DFT results

[DFT-PBEsol] MoCr4Al (F-43m), +0.75% uniaxial strain along [110]: density of states within about 0.2 eV of the Fermi energy = 0.626 states/eV per atom, energy difference ΔE with respect to the unstrained lattice = 0.631 meV atom⁻¹, uniaxial stress σ (positive in tension) = 2.095 GPa
[PBEsol+DMFT] rutile vanadium dioxide, +2.4% shear strain between [110] and [001]: maximum dynamically screened moment of a d shell in the paramagnetic state = 0.676 Bohr magnetons, maximum instantaneous local moment of a d shell = 1.581 Bohr magnetons, quasiparticle mass enhancement = 2.044
[GW (G₀W₀@PBE)] galena (lead(II) sulfide): computed E_g = 0.7 eV; vs experiment: band gap 0.42 eV (300 K)
[DFT-PBEsol] Ba2CoZnO2S2 (P3m1), on the lattice of Sr2CoZnO2S2: reflectivity at 589 nm = 16.62 %, refractive index at 589 nm = 2.337, imaginary refractive index (589 nm) = 0.275, refractive index at 193 nm = 2.276, imaginary refractive index (193 nm) = 1.107
[AK13] CsYS2 (R-3m, #166): computed E_g = 3.6 eV
[DFT-PBEsol] TiMoAuAl5 (Pmm2): θ_D from the mean sound velocity = 463.3 K
[rVV10] ZrTaSnS6 (Cm, #8): ΔH_f = -1.1 eV/atom
[DFT-r2SCAN] Mg2AlBiO6 (R3, #146) (remark: doubtful): directionally averaged hole effective mass (harmonic mean) = 2.215 m₀